{"formula": "TiAl2BaO6", "sg": "C2/c, No. 15", "xc": "r2SCAN", "energy of formation [eV/atom]": -3.2}
{"formula": "Ba3YbInS6", "sg": "R-3c", "xc": "r2SCAN+rVV10", "energy of formation [eV/atom]": -2.1}
{"formula": "Ag4Y3Ca", "sg": "P4/mmm, No. 123", "xc": "r2SCAN", "energy of formation [eV/atom]": -0.3}
{"formula": "ZrS2I2", "sg": "P-1, No. 2", "xc": "r2SCAN+rVV10", "energy of formation [eV/atom]": -1.1}
{"formula": "U2SmK3S6", "sg": "C2/m, No. 12", "xc": "r2SCAN+rVV10", "energy of formation [eV/atom]": -1.9}
{"formula": "La4CaTe5", "sg": "I4/m, No. 87", "xc": "r2SCAN+rVV10", "energy of formation [eV/atom]": -1.8}
{"formula": "Y5Ru4In", "sg": "P4/mmm", "xc": "r2SCAN", "energy of formation [eV/atom]": -0.4}
{"formula": "Zn3Pt5", "sg": "Cmmm, No. 65", "xc": "r2SCAN", "energy of formation [eV/atom]": -0.5}
{"formula": "TlPdTb", "sg": "P-62m, No. 189", "xc": "r2SCAN", "energy of formation [eV/atom]": -0.7}
{"formula": "Rh5BaSb3", "sg": "Cmcm, No. 63", "xc": "r2SCAN", "energy of formation [eV/atom]": -0.6}
{"formula": "HfScBa2S6", "sg": "Fm-3m, No. 225", "xc": "r2SCAN+rVV10", "energy of formation [eV/atom]": -2.1}
{"formula": "LaCu3Ni4O12", "sg": "Im-3", "xc": "r2SCAN+U", "energy of formation [eV/atom]": -1.2}
{"formula": "Hf2TcRu", "sg": "Fm-3m", "xc": "r2SCAN", "energy of formation [eV/atom]": -0.7}
{"formula": "Al4Pd3NiY2", "sg": "P-4m2, No. 115", "xc": "r2SCAN", "energy of formation [eV/atom]": -0.8}
{"formula": "MnTl2Br3F", "sg": "Immm, No. 71", "xc": "r2SCAN+U+rVV10", "energy of formation [eV/atom]": -1.4}
{"formula": "MnNi9Sn2", "sg": "P4/mmm", "xc": "r2SCAN", "energy of formation [eV/atom]": -0.1}